DFT results

Ag₅Pd₂ in C2/m, No. 12 by EAM (force field) -> volume 16.2 Å³ per atom
Zr2TaGe6 in C222 by DFT-r2SCAN -> volume 17.3 Å³ per atom
CsAlBiH in P3m1 by DFT-r2SCAN -> volume 30.4 Å³ per atom
TaTiNbW4Cr in Cm by PET-OMat-S (machine-learned potential) -> volume 16.1 Å³ per atom
NbRh₅ in Cmmm, No. 65 by DFT-r2SCAN -> volume 14.3 Å³ per atom
Cl₂H₄O₂V in C2/m, No. 12 by DFT-r2SCAN (remark: not the ground state) -> volume 12.6 Å³ per atom
Zn6S5Se in C222 by AM05 -> volume 20.2 Å³ per atom
In5NP2Sb2 in Cm by DFT-PBEsol -> volume 26.6 Å³ per atom
Cu₄NiRh in P4/mmm, No. 123 by DFT-PBEsol -> volume 11.6 Å³ per atom
CaO₂Sb₂Se₃Sr in Cm, No. 8 by SevenNet-l3i5 (machine-learned potential) -> volume 24.1 Å³ per atom
C₃Hf₂Zr₂ in P1̄, No. 2 by DFT-r2SCAN -> volume 14.6 Å³ per atom
Al₅Ir₄Ta in P4/mmm, No. 123 by DFT-PBEsol -> volume 13.9 Å³ per atom
CaCl₂HgO₂Pb in Cm, No. 8 by DFT-PBEsol -> volume 20.3 Å³ per atom
N₃PSi₄ in C2/m, No. 12 by DFT-PBEsol -> volume 14.2 Å³ per atom
Sc4RhInGa2 in R-3m by PET-OMat-S (machine-learned potential) -> volume 19.4 Å³ per atom
Z-phase TaCrN in P4/nmm by DFT-r2SCAN -> volume 11.0 Å³ per atom
HgPb₅Te₆ in C2/m, No. 12 by DFT-r2SCAN -> volume 33.8 Å³ per atom
ScO2 in C2/m by DFT-HSE06 -> volume 10.5 Å³ per atom
BaHfP₂ in R3̄m, No. 166 by PET-OMat-S (machine-learned potential) -> volume 24.7 Å³ per atom
Ru₅SnTi₄ in P4/mmm, No. 123 by PET-OMat-S (machine-learned potential) -> volume 15.1 Å³ per atom
AgAl₁₅Ni₂Ti₃ in Cm, No. 8 by DFT-PBEsol -> volume 15.5 Å³ per atom
C₂GeSnTi₄ in P6̄m2, No. 187 by r2SCAN+rVV10 -> volume 14.0 Å³ per atom
Al₂Co₃Ti in Cmmm, No. 65 by PET-OMat-S (machine-learned potential) -> volume 12.1 Å³ per atom
MoW3O12 in Cm by r2SCAN+rVV10 -> volume 12.2 Å³ per atom